First-principles data

formula & space group & case & method & ΔH$_f$ [eV/atom] \\
\hline
MgTeO4 & P2/c & - & DFT-r2SCAN & -1.80 \\
cubic CrZr$_{31}$N$_{32}$ & Pm$\bar{3}$m & - & DFT-r2SCAN & -1.89 \\
Mg & P63/mmc & no spin & DFT-r2SCAN & 0.09 \\
double perovskite La$_2$FeCrO$_6$ & P2$_1$/c & - & r²SCAN+U & -3.01 \\
antiperovskite Ca$_3$BiN & Pm$\bar{3}$m & spin polarization neglected & r²SCAN+rVV10 & -1.25 \\
rhombohedral CsHoS$_2$ & R$\bar{3}$m & - & r²SCAN+rVV10 & -2.17 \\
orthorhombic B$_{31}$AsN$_{32}$ & Imm2 & - & HSE06+D3 & -1.20 \\
Tc7Fe3 & P21 & - & DFT-r2SCAN & 0.09 \\
cubic Mg$_3$GaN & Pm$\bar{3}$m & - & DFT-r2SCAN & -0.46 \\
cubic Fe$_6$Sn$_{23}$ & Fm$\bar{3}$m & - & DFT-r2SCAN & 0.24 \\
orthorhombic LaGe (lanthanum monogermanide) & Cmcm & - & DFT-r2SCAN & -0.95 \\
L10 PtZn & - & - & DFT-r2SCAN & -0.63 \\
cubic ZnSc$_2$O$_4$ & Fd$\bar{3}$m & - & r²SCAN+rVV10 & -3.24 \\
monoclinic Cu$_{16}$Cd$_7$Sn$_8$WTe$_{16}$S$_{16}$ & Cm & - & r²SCAN+rVV10 & -0.29 \\
Cu3PSe2S2 & Pmn21 & - & r²SCANh & -0.32 \\
Ba8La15ScO32 & R-3m & - & DFT-HSE06 & -3.25 \\
trigonal Y$_8$Sc$_{18}$AlN$_{27}$ & P3m1 & - & r²SCANh & -2.03 \\
tetragonal MgHg$_4$S$_5$ & I$\bar{4}$m2 & - & r²SCAN+rVV10 & -0.48 \\
monoclinic V$_2$Mo$_2$O$_{11}$ & Cm & - & DFT-r2SCAN & -2.20 \\
HfCu & P4/nmm & no spin & r²SCAN+rVV10 & -0.15 \\
orthorhombic Fe3B & Pnma & - & DFT-r2SCAN & -0.17 \\
tetragonal Nb$_4$O$_5$ & P4$_2$/nmc & - & r²SCAN+rVV10 & -2.46 \\
tetragonal PdSe (palladium(II) selenide) & P4$_2$/m & - & r²SCANh & -0.46 \\
orthorhombic BaPd$_2$In & Pnma & - & DFT-r2SCAN & -0.66 \\
Zr4Tl2S & C2/m & - & DFT-r2SCAN & -0.62 \\
Hg2CdZnS4 & I-42m & - & HSEsol & -0.56 \\
cubic ZrTi$_3$N & Pm$\bar{3}$m & - & DFT-r2SCAN & -0.75 \\
orthorhombic Ti$_{13}$O$_{22}$ & Cmce & - & DFT-r2SCAN & -3.21 \\
orthorhombic Zn$_2$GaAsN$_4$ & Pmn2$_1$ & - & DFT-r2SCAN & -0.25 \\
tetragonal Ca$_{16}$Al$_{24}$Cr$_3$O$_{60}$(SeO$_4$) & I$\bar{4}$ & - & DFT-r2SCAN & -3.09 \\
triclinic Sn$_8$Ge$_{15}$ReO$_{48}$ & P1 & - & DFT-r2SCAN & -1.71 \\
monoclinic CdAlSbS & Cc & - & r²SCAN+rVV10 & -0.53 \\